First-principles data

Q: What does HSE06 give for K5Na3Nb3O24Ta5 (P1)?
A: The calculated least direct gap is 3.59 eV.

Q: What does HSE06 give for hexagonal lanthanum oxysulfide?
A: The calculated least direct gap is 4.45 eV.